Computed values

| crystal | symmetry | case | method | remark | average electron effective mass [m₀] |
|---|---|---|---|---|---|
| tetragonal Bi2Sr2KRb | P4mm | - | HSE | - | 0.17 |
| triclinic GaIn2Sc6Al3N12 | P-1 | - | r2SCAN+rVV10 | doubtful | 0.50 |
| rhombohedral InLi2RbCl6 | R-3 | - | HSEsol+SOC | - | 0.73 |
| CsBrF2 | P63/mmc | - | r²SCAN | - | 1.27 |
| orthorhombic Al2InSc2N5 | Imm2 | - | optPBE-vdW | - | 0.45 |
| monoclinic Mo2SSe2Te | Cm | ultrathin sheet, 3 layers | HISS | - | 0.55 |
| trigonal PbB2O3F2 | P31m | - | TPSS | - | 0.95 |
| MgPb3S4 | R-3m | - | r2SCAN+rVV10+SOC | doubtful: the gap is so narrow that the bands may be inverted | 0.31 |